DFT results

When the complex formed by copper in an interstitial position and a nitrogen-on-oxygen substitution in monoclinic hafnium(IV) oxide in No. 14 (charge +1, spin 1/2, on the O site with 3 Hf at a mean 2.08 Å, about C1 symmetry, nucleus: Hf with 7 O at 2.04 to 2.23 Å and 1 Cu at 2.54 Å, 2.54 Å from the atom with the most spin) is calculated with r2SCAN on HSE06 geometries (remark: hardly checked against measurements for such a metal; the isotropic part lacks core polarization), the ¹⁷⁷Hf Fermi contact hyperfine interaction is -5.40 MHz and the axial part (A∥ − A_iso)/2 of the ¹⁷⁷Hf hyperfine tensor is -0.30 MHz.